Computed values

Formula; Symmetry; Functional; Electron effective mass me* at 11° to [011̄] [mₑ]; Electron effective mass me* at 23° to [111] [mₑ]
CuCoP2O7; P1; r2SCAN+U; 4.9; 16